Computed values

α-cristobalite SiO2(101) with 4.9 single silanols per nm², reaction O-H* + NiCp2 → O-Ni(C5H5)* + CpH (first ligand exchange), 1.63 nm² cell
functional: RPBE//r2SCAN+rVV10
remark: r2SCAN+rVV10 missed its lab check on barriers; its electronic state is in doubt
backward barrier from the adsorbed products: 0.65 eV

near-interface Si dangling bond backed by three O, SiO2 on Si0.75Ge0.25(001) strained to Si, 3.6 Å into the amorphous SiO2 from interface 2, total charge 0, reaction: Si-H + HF → Si-F + H2
functional: HSE06
remark: one path at one site in one model; the products have a lower arrangement; not checked against measurements
activation energy for the reverse reaction, E_a,r: 2.58 eV
E_FS − E_IS: -0.85 eV

Si(111), with one Cl on each top Si atom, etch step Cl(g) → Cl (on the site's own Si), with the surface's Si-Si and Si-Si (the named bond) parted (the first reaction of Cl• near the Si-Si back bond of (*Si)2SiCl2; once the site has reacted with 1 Cl2), 1.15 nm² cell
functional: HSE06-D3(BJ)//r2SCAN+rVV10
remark: this method missed its lab check on barriers; an adsorbed atom starts beneath the surface; another bond may react more easily; includes the strain of a crowded layer; its electronic state is in doubt; semilocal DFT tends to lower or remove radicals' barriers
backward reaction barrier: 2.43 eV

a C dangling bond (backed by three C, a C on a Si site of the top layer) near the interface of SiO2 on the polar faces of 4H-SiC (model 4), 0.9 Å into the 4H-SiC from interface 1, the Si face, (0001), of 4H-SiC against SiO2, total charge 0, reaction: C-H → bare C + H on a nearby anion
functional: HISS
remark: one path at one site in one model; the products have a lower arrangement; the same calculation in HSE06 missed its lab check
activation energy for the reverse reaction, E_a,r: 0.12 eV
E_FS − E_IS: 4.22 eV